crystal	space group	functional	result
PdCdAg<sub>2</sub>Cl<sub>6</sub>	P1	r2SCAN+rVV10	conduction-band effective mass at 7° from [11−1] 0.88 mₑ; conduction-band effective mass at 19° from [1−10] 1.5 mₑ; conduction-band effective mass at 26° from [111] 15 mₑ
KCdCl3	Pnma	r2SCAN+rVV10	average Bader volume per K atom 20.3 Å3; average Bader volume per Cd atom 15.9 Å3; average Bader volume per Cl atom 29.7 Å3